r2SCAN+rVV10 run on T-phase (P4mm) PbZr0.5Ti0.5O3 (001) layer between two grounded Ag (001) contacts, 16 cation planes thick, ending in (Zr,Ti)O2 below and PbO above, ordered alloy, fcc Ag strained to fit the film, single domain, polarized away from the top interface, at the interface that the polarization points away from (remark: not checked against measurements; an interface reacted) finished: areal density of contacts from the film's O to the electrode's Ag = 12.6 per nm², shortest length of contacts from the film's O to the electrode's Ag = 2.47 Å, mean length of contacts from the film's O to the electrode's Ag = 2.47 Å, areal density of contacts from the film's Pb to the electrode's Ag = 25.2 per nm², shortest length of contacts from the film's Pb to the electrode's Ag = 3.22 Å, mean length of contacts from the film's Pb to the electrode's Ag = 3.22 Å